Computed values

Task: estimate the r2SCAN+rVV10 result for Tl$_2$TiBr$_6$ in Fm$\bar{3}$m.
Answer: formation energy from the elements -1.21 eV atom⁻¹